β-Si3N4(0001) (F: 6.0 nm⁻², NH: 6.0 nm⁻²), etch step (*N)2(*NH)SiF + CH3F(g) → (*N)2SiF2 + *NH(CH3) (CH3F breaking the Si-N back bond (to *NH)), A_cell = 1.50 nm²
functional: r2SCAN+rVV10
remark: one edge is a state of the slab's back; the path runs on past a lower adduct
calculated post-reaction thin-slab bandgap (products adsorbed, surface states included): 4.55 eV

(2×1)-reconstructed Si(100) surface with each dimer atom capped by a single H, etch step H(g) → H (on the site's neighbour Si), with the surface's Si-Si parted (the first reaction of H• near the Sn-Si back bond of (*Si)2(*SiH)SnH; Sn in place of the reacting Si atom), A_cell = 1.18 nm²
functional: r2SCAN+rVV10
remark: its k-points omit Γ, so the gap may be too wide
calculated initial thin-slab band gap including surface states: 1.66 eV
calculated post-reaction thin-slab bandgap (products adsorbed, surface states included): 0.86 eV

α-cristobalite SiO2(101) with a single-silanol density of 4.9 nm⁻², reaction O-Sn(NMe2)3* + H2O2 → O-Sn(NMe2)2(OOH)* + HNMe2 (co-reactant's ligand exchange; following O-H* + Sn(NMe2)4 → O-Sn(NMe2)3* + HNMe2; the grafted Sn is bonded to one O of the surface), A_cell = 1.63 nm²
functional: HSE06-D3(BJ)//r2SCAN+rVV10
calculated band gap of the thin slab before the reaction step (surface states included): 4.55 eV
highest occupied level of the slab relative to the vacuum level before the reaction: -5.78 eV
vacuum-aligned lowest empty level of the slab before the surface reaction: -1.24 eV
calculated thin-slab band gap with surface states for the activated complex: 4.62 eV
calculated thin-slab Eg including surface states after reaction and desorption of any gaseous byproduct: 4.52 eV
highest occupied level of the slab relative to the vacuum level after the reaction and removal of any gaseous product: -6.64 eV

H-covered Ge(111) with one adatom bound to each topmost Ge, etch step (*Ge)GeH2(OH) → *GeH + GeH(OH)(g) (GeH(OH) leaving), A_cell = 1.25 nm²
functional: HSE06-D3(BJ)//r2SCAN+rVV10
remark: its k-points omit Γ, so the gap may be too wide
calculated initial thin-slab band gap including surface states: 1.82 eV
highest occupied level of the slab relative to the vacuum level before reaction: -5.07 eV
LUMO level of the slab before the etch step (E_vac = 0): -3.25 eV
calculated electronic band gap of the thin slab in the transition structure, with surface states included: 1.52 eV
calculated Eg (thin slab with surface states, after the step, any gaseous product desorbed): 1.82 eV
highest occupied energy level of the slab relative to vacuum after the reaction step and removal of any gaseous product: -4.87 eV

otherwise H-passivated Si(110) surface, reaction PH2* + H* → PH* + H2(g) (elimination from an adsorbed fragment; the group's H leaves with the other site's H) at two bonded surface atoms (Ge-PH2 and Ge-H), A_cell = 1.25 nm²
functional: HSE06-D3(BJ)//r2SCAN+rVV10
remark: its k-points omit Γ, so the gap may be too wide
calculated band gap of the thin slab before the reaction step (surface states included): 2.47 eV
highest occupied level of the slab relative to the vacuum level before the reaction: -5.53 eV
vacuum-aligned lowest empty level of the slab before the surface reaction: -3.05 eV
calculated thin-slab band gap with surface states for the activated complex: 1.51 eV

α-Al2O3(0001) bearing 5.1 terminal OH and 5.1 bridging OH per nm² (hydroxylated), reaction O-H* + Si2Cl6 → O-Si(SiCl3)Cl2* + HCl (first ligand exchange; SiCl3 = trichlorosilyl), A_cell = 1.37 nm²
functional: HSE06-D3(BJ)//r2SCAN+rVV10
calculated band gap of the thin slab before the reaction step (surface states included): 6.73 eV
highest occupied level of the slab relative to the vacuum level before the reaction: -8.36 eV
vacuum-aligned lowest empty level of the slab before the surface reaction: -1.63 eV
calculated thin-slab band gap with surface states for the activated complex: 6.04 eV
calculated thin-slab Eg including surface states after reaction and desorption of any gaseous byproduct: 6.44 eV
highest occupied level of the slab relative to the vacuum level after the reaction and removal of any gaseous product: -8.36 eV

bare monoclinic ZrO2(-111), reaction Sn(NMe2)4 → Sn(NMe2)3* + NMe2* (dissociative adsorption), A_cell = 1.33 nm²
functional: HSE06-D3(BJ)//r2SCAN+rVV10
calculated band gap of the thin slab before the reaction step (surface states included): 5.25 eV
highest occupied level of the slab relative to the vacuum level before the reaction: -7.57 eV
vacuum-aligned lowest empty level of the slab before the surface reaction: -2.32 eV
calculated thin-slab band gap with surface states for the activated complex: 3.43 eV
calculated electronic gap of the thin slab model with its surface states after reaction and before any product desorbs: 3.35 eV